Simulation summary

* LaPdPtGa (space group P$\bar{3}$m1, #164): r2SCAN DOS(E$_{F}$) (with SOC) 0.47 per eV per atom
* LaIrGa$_{2}$Al$_{4}$ (space group P4/mmm, #123): r2SCAN DOS(E$_{F}$) (with SOC) 0.29 per eV per atom
* Mg$_{8}$SnBi$_{2}$ (space group C2/m, #12): r2SCAN DOS(E$_{F}$) (with SOC) 0.37 per eV per atom
* ScZrPtZn (space group Pmmm, #47): r2SCAN DOS(E$_{F}$) (with SOC) 0.55 per eV per atom, binding energy per atom relative to free atoms (SOC included) 4.82 eV/atom
* ordered YTe$_{0.2}$S$_{0.8}$ (space group C2/m, #12): r2SCAN DOS(E$_{F}$) (with SOC) 0.45 per eV per atom
* FrV$_{5}$Te$_{8}$ (space group C2/m, #12): r2SCAN+rVV10 DOS(E$_{F}$) (with SOC) 0.34 per eV per atom
* BaCo$_{2}$SbF$_{8}$ (space group P$\bar{1}$, #2): r2SCAN+U DOS(E$_{F}$) (with SOC) 0.68 per eV per atom
* Cu$_{2}$AuGaSe$_{4}$ (space group I$\bar{4}$2m, #121): r2SCAN DOS(E$_{F}$) (with SOC) 0.71 per eV per atom
* HfAgIn$_{2}$ (space group P4/mmm, #123): r2SCAN DOS(E$_{F}$) (with SOC) 0.32 per eV per atom
* Ta3Ga2N (space group P4132): r2SCAN DOS(E$_{F}$) (with SOC) 0.25 per eV per atom
* Mn2Ir5SiB2 (space group P4/mbm): r2SCAN DOS(E$_{F}$) (with SOC) 0.15 per eV per atom, binding energy per atom relative to free atoms (SOC included) 6.07 eV/atom
* RhPd$_{2}$Pt$_{2}$ (space group C2/m, #12): r2SCAN DOS(E$_{F}$) (with SOC) 1.24 per eV per atom